Simulation summary

CsC8 in P6/mmm was studied in r²SCAN, where its intensity reflection coefficient at 450 nm equals 5 %, its intensity reflection coefficient at 550 nm equals 34 %, its intensity reflection coefficient at 633 nm equals 53 % and its intensity reflection coefficient at 650 nm equals 54 %.

NiCu₃ in P4/mmm, tetragonal was studied in r²SCAN, where its intensity reflection coefficient at 450 nm equals 59 %, its intensity reflection coefficient at 550 nm equals 64 %, its intensity reflection coefficient at 633 nm equals 67 % and its intensity reflection coefficient at 650 nm equals 68 %.

LaNiSi in P6̄m2, hexagonal was studied in r²SCAN, where its intensity reflection coefficient at 450 nm equals 40 %, its intensity reflection coefficient at 550 nm equals 48 %, its intensity reflection coefficient at 633 nm equals 52 % and its intensity reflection coefficient at 650 nm equals 58 %.

Within r²SCAN, Rh₄Zn in I4/m, tetragonal is found to have an intensity reflection coefficient at 450 nm of 73 %, an intensity reflection coefficient at 550 nm of 76 %, an intensity reflection coefficient at 633 nm of 77 % and an intensity reflection coefficient at 650 nm of 77 %.

HfTiCu3 in P4/nmm was studied in r²SCAN, where its intensity reflection coefficient at 450 nm equals 49 %, its intensity reflection coefficient at 550 nm equals 53 %, its intensity reflection coefficient at 633 nm equals 57 % and its intensity reflection coefficient at 650 nm equals 57 %.

MgZr₂Rh₂ in Immm, orthorhombic was studied in r²SCAN, where its intensity reflection coefficient at 450 nm equals 49 %, its intensity reflection coefficient at 550 nm equals 46 %, its intensity reflection coefficient at 633 nm equals 50 % and its intensity reflection coefficient at 650 nm equals 50 %.

Within r²SCAN, LaNi₂ in I4₁/amd, tetragonal is found to have an intensity reflection coefficient at 450 nm of 55 %, an intensity reflection coefficient at 550 nm of 59 %, an intensity reflection coefficient at 633 nm of 58 % and an intensity reflection coefficient at 650 nm of 58 %.

Within r²SCAN, Sc2RuAl in Fm-3m is found to have an intensity reflection coefficient at 450 nm of 44 %, an intensity reflection coefficient at 550 nm of 48 %, an intensity reflection coefficient at 633 nm of 44 % and an intensity reflection coefficient at 650 nm of 43 %.

La₄Pd₁₂As in Im3̄m, cubic was studied in r²SCAN, where its intensity reflection coefficient at 450 nm equals 48 %, its intensity reflection coefficient at 550 nm equals 43 %, its intensity reflection coefficient at 633 nm equals 44 % and its intensity reflection coefficient at 650 nm equals 43 %.

Within r²SCAN, MgRhSi in P4/nmm, tetragonal is found to have an intensity reflection coefficient at 450 nm of 47 %, an intensity reflection coefficient at 550 nm of 48 %, an intensity reflection coefficient at 633 nm of 52 % and an intensity reflection coefficient at 650 nm of 52 %.

AgCu₂GeS₄ in I4̄2m, tetragonal was studied in r²SCAN, where its intensity reflection coefficient at 450 nm equals 20 %, its intensity reflection coefficient at 550 nm equals 21 %, its intensity reflection coefficient at 633 nm equals 14 % and its intensity reflection coefficient at 650 nm equals 13 %.

Within r²SCAN, TaNi₉Ga₂ in P4/mmm, tetragonal is found to have an intensity reflection coefficient at 450 nm of 58 %, an intensity reflection coefficient at 550 nm of 61 %, an intensity reflection coefficient at 633 nm of 67 % and an intensity reflection coefficient at 650 nm of 68 %.

Y2PdAu in Amm2 was studied in r²SCAN, where its intensity reflection coefficient at 450 nm equals 45 %, its intensity reflection coefficient at 550 nm equals 51 %, its intensity reflection coefficient at 633 nm equals 53 % and its intensity reflection coefficient at 650 nm equals 55 %.

Mg₂HfTaN₄ in P2/m, monoclinic was studied in r²SCAN, where its intensity reflection coefficient at 450 nm equals 21 %, its intensity reflection coefficient at 550 nm equals 12 %, its intensity reflection coefficient at 633 nm equals 7 % and its intensity reflection coefficient at 650 nm equals 8 %.

Within r²SCAN, ZrNi₆Zn₅ in P2/m, monoclinic is found to have an intensity reflection coefficient at 450 nm of 50 %, an intensity reflection coefficient at 550 nm of 56 %, an intensity reflection coefficient at 633 nm of 56 % and an intensity reflection coefficient at 650 nm of 57 %.

Within r²SCAN, CrHfN2 in I41/amd is found to have an intensity reflection coefficient at 450 nm of 19 %, an intensity reflection coefficient at 550 nm of 32 %, an intensity reflection coefficient at 633 nm of 55 % and an intensity reflection coefficient at 650 nm of 57 %.

Ni3Pt2 in I4/mmm was studied in r²SCAN, where its intensity reflection coefficient at 450 nm equals 67 %, its intensity reflection coefficient at 550 nm equals 67 %, its intensity reflection coefficient at 633 nm equals 73 % and its intensity reflection coefficient at 650 nm equals 74 %.

Within r²SCAN, La₅Ru₂Pt₂ in Cmce, orthorhombic is found to have an intensity reflection coefficient at 450 nm of 53 %, an intensity reflection coefficient at 550 nm of 60 %, an intensity reflection coefficient at 633 nm of 61 % and an intensity reflection coefficient at 650 nm of 61 %.

CaPt₃B in P6̄m2, hexagonal was studied in r²SCAN, where its intensity reflection coefficient at 450 nm equals 62 %, its intensity reflection coefficient at 550 nm equals 62 %, its intensity reflection coefficient at 633 nm equals 61 % and its intensity reflection coefficient at 650 nm equals 60 %.

Zn₅Ga in Amm2, orthorhombic was studied in r²SCAN, where its intensity reflection coefficient at 450 nm equals 84 %, its intensity reflection coefficient at 550 nm equals 81 %, its intensity reflection coefficient at 633 nm equals 75 % and its intensity reflection coefficient at 650 nm equals 73 %.

Sc₄Cu₃Ag in P4/mmm, tetragonal was studied in r²SCAN, where its intensity reflection coefficient at 450 nm equals 31 %, its intensity reflection coefficient at 550 nm equals 37 %, its intensity reflection coefficient at 633 nm equals 49 % and its intensity reflection coefficient at 650 nm equals 51 %.

Within r²SCAN, Nb₃AuGa₂ in Cmmm, orthorhombic is found to have an intensity reflection coefficient at 450 nm of 49 %, an intensity reflection coefficient at 550 nm of 50 %, an intensity reflection coefficient at 633 nm of 52 % and an intensity reflection coefficient at 650 nm of 53 %.

Zn2GaAl2 in C2/m was studied in r²SCAN, where its intensity reflection coefficient at 450 nm equals 88 %, its intensity reflection coefficient at 550 nm equals 88 %, its intensity reflection coefficient at 633 nm equals 87 % and its intensity reflection coefficient at 650 nm equals 87 %.

MgTiNiPt in F4̄3m, cubic was studied in r²SCAN, where its intensity reflection coefficient at 450 nm equals 52 %, its intensity reflection coefficient at 550 nm equals 47 %, its intensity reflection coefficient at 633 nm equals 54 % and its intensity reflection coefficient at 650 nm equals 55 %.